## CsScSe2 (space group R-3m)
GGA-PBE results
formation energy: -1.57 eV atom⁻¹

## triclinic NiFeO₂F (space group P-1, triclinic)
r²SCAN+rVV10 results
volumetric mass density: 5.36 g cm⁻³
energy above the lowest-energy combination of other phases: 82 meV/atom
energy of cohesion: 5.02 eV atom⁻¹

## orthorhombic LiFeSe₂ (space group Pna2₁, orthorhombic)
r²SCAN+rVV10 results
cell volume per atom: 22.8 Å³/atom

## Ti3Ru2PdSb3 (space group Imm2)
r²SCAN results
cell volume per atom: 19.3 Å³/atom